DFT results

* pyrochlore lutetium stannate: DFT-r2SCAN V/N 12 Å³/atom
* Zr6CuAg (Pm-3): DFT-HSE06 theoretical band gap 0.0 eV
* monoclinic Ba₂AgAuO₄ (C2/m): DFT-PBEsol directionally averaged hole effective mass (harmonic mean) 1.304 m_e, GH 26.09 GPa, E_Hill 70.66 GPa, highest zone-center phonon frequency of the computed cell 557.8 cm^-1, VRH Poisson's ratio 0.354, longitudinal sound speed in the polycrystalline material 3.888 km/s
* trigonal Ga₅AlP₄As₂ (P3m1), uniaxial [11-20] strain of -2%: PET-OMat-S (machine-learned potential) (remark: without LO-TO splitting) top zone-centre optical mode 431 cm^-1
* Ca2PBr (R-3m): HSE06@PBE theoretical direct gap Eg,dir 2.718 eV
* RbLi2BiBr3Cl3 (P1), +0.5% biaxial strain in the (100) plane: MS-PBEl theoretical direct gap Eg,dir 3.935 eV
* monoclinic Zn₄Sn₂TeSe₅ (C2/m): DFT-PBEsol formation energy -0.4 eV/atom
* fcc copper, uniaxial [110] strain of +2%: GFN1-xTB (tight binding) ΔE vs. the undeformed cell 1.100 meV atom⁻¹, longitudinal stress in uniaxial tension (+) or compression (−) 1.179 GPa